DFT results

Ag10Si3S11 (#2) was studied in r²SCAN with spin–orbit coupling, where its hole-band spin splitting equals 0.00 meV, its coefficient α of the SOC-induced valence-band spin splitting equals 0.00 eV Å, its conduction band spin-splitting energy equals 0.00 meV and its spin-splitting coefficient α for conduction electrons equals 0.00 eV Å.